Calculated properties

HfO8Si2Sn (#65), neutral H at an interstitial site (H_i), pure-element reservoirs, 48-atom supercell
functional: HSE06
remark: doubtful: it includes the strain energy of another functional's geometry
formation energy: 2.68 eV

GeO5Sc2 (#15), neutral missing O atom (VO) (site 7 of 8), pure-element reservoirs, 48-atom supercell
functional: r2SCAN
formation energy: 6.99 eV

Hf3Pt2S3Se7 (P3m1), neutral Hf vacancy (site 1 of 3), 45-atom cell, from the pure elements
functional: HSE06+D3(BJ)
remark: doubtful: it includes the strain energy of another functional's geometry
formation energy: 8.82 eV

AlCu2Pt4Ru (#123), neutral Al-on-Ru antisite (AlRu), pure-element reservoirs, 32-atom supercell
functional: PBEsol
formation energy: -3.25 eV

Zr2IrCo (R-3m), neutral Zr vacancy, 32-atom cell, from the pure elements
functional: r2SCAN
formation energy: 2.87 eV

Ca2RuZn3 (R-3m), neutral Ca-on-Ru antisite, 24-atom cell, from the pure elements
functional: LDA
remark: doubtful: it includes the strain energy of another functional's geometry
formation energy: 1.10 eV

CuF5Hg (#2), neutral missing Hg atom (VHg), pure-element reservoirs, 28-atom supercell
functional: SevenNet-l3i5 (machine-learned potential)
formation energy: 4.42 eV

ordered In0.8Ga0.2P0.4Sb0.6 (#1), neutral missing In atom (VIn) (site 2 of 4), pure-element reservoirs, 30-atom supercell
functional: MS-B86bl
remark: doubtful: it includes the strain energy of another functional's geometry
formation energy: 2.96 eV

RuNiAl12 (Amm2), neutral Ru interstitial, 28-atom cell, from the pure elements
functional: LAK
remark: doubtful: it includes the strain energy of another functional's geometry
formation energy: -0.38 eV

YF3 (yttrium fluoride) (#165), neutral missing F atom (VF) (next to 6 F and 3 Y), F-rich limit, 24-atom supercell
functional: PBEsol
formation energy: 6.18 eV

ordered Ge0.2Si0.8O2 (#22), neutral missing Si atom (VSi), pure-element reservoirs, 30-atom supercell
functional: PBEsol
remark: doubtful: two programs disagree under PBEsol
formation energy: 12.64 eV

Br6Cu2Te (#148), neutral missing Br atom (VBr), pure-element reservoirs, 36-atom supercell
functional: r²SCAN+D4
formation energy: 1.70 eV

Si6C5Ge (Pm), neutral Si vacancy (site 1 of 6), 24-atom cell, from the pure elements
functional: r2SCAN
remark: doubtful
formation energy: 0.30 eV

NSbSr2Zn (#11), neutral missing Sb atom (VSb), pure-element reservoirs, 30-atom supercell
functional: PBEsol
formation energy: 3.16 eV

CTAS (Al3Ca3O14Si2Ta), neutral missing O atom (VO) (next to 1 Al and 1 Si), pure-element reservoirs, 46-atom supercell
functional: vdW-DF-cx
remark: doubtful: it includes the strain energy of another functional's geometry
formation energy: 5.83 eV

B2Fe2N3Y3 (#139), neutral missing B atom (VB), pure-element reservoirs, 50-atom supercell
functional: PBEsol
formation energy: 3.20 eV